Task: estimate the rev-vdW-DF2 result for RuH$_2$(PF$_3$)$_4$ on Ru(0001) (remark: an adsorbed state has a lower form, perhaps behind a barrier; some starts fell apart, so it may be short-lived).
Answer: shortest interfacial H–Ru bond, adsorbate H to surface Ru 1.96 Å, max. Ru-P bond length (adsorbate) 2.29 Å, max. F-P bond length (adsorbate) 1.58 Å and max. Ru-H bond length (adsorbate) 1.77 Å